DFT results

[HISS] H interstitial near the o-HfO2(100)/a-Al2O3 interface, on the a-Al2O3 side, 3.5 Å from interface 1, bonds: 1 O at charge +1, 2 Al at charge -1 (remark: one site in one model; its depth differs with its charge; the same calculation in HSE06 missed its lab check): transition level above valence band of orthorhombic HfO2 (+1/-1) = 4.77 eV
[HSE06] interstitial H near the interface of orthorhombic HfO2(100) on amorphous SiO2, 3.5 Å into the orthorhombic HfO2 from interface 1, bonded to 1 O at charge +1, bonded to 3 Hf at charge -1 (remark: one site in one model; this method missed its lab check): transition level above valence band of orthorhombic HfO2 (+1/-1) = 3.97 eV, transition level below conduction band of orthorhombic HfO2 (+1/-1) = 2.06 eV, transition level above valence band of amorphous SiO2 (+1/-1) = 4.55 eV, transition level below conduction band of amorphous SiO2 (+1/-1) = 2.92 eV